Simulation summary

Task: estimate the PBE result for Al4PAs2Sb (space group Amm2).
Answer: heat of formation -0.4 eV per atom

Task: estimate the WC result for tetragonal AlGaSb2 (space group P-4m2, #115).
Answer: elastic stiffness c13 39.84 GPa, elastic stiffness c33 81.37 GPa, elastic stiffness c44 37.96 GPa, Poisson's ratio (Hill) 0.265, HV (empirical estimate) 4.538 GPa and polycrystalline longitudinal elastic wave velocity vl 4.379 km s⁻¹
In experiments on Al0.5Ga0.5Sb (alloy, F-43m), the Knoop hardness is 3.29 GPa (polycrystal).

Q: What does PBE give for monoclinic CdMgO4Zn2 (space group Pm, #6)?
A: The heat of formation is -1.6 eV per atom.

Task: estimate the LDA result for Be4Se3S (space group P-43m) (-1% biaxial strain in the (111) plane).
Answer: E_strained − E_unstrained 2.201 meV/atom and mean in-plane stress σ∥ (positive = tensile) -2.293 GPa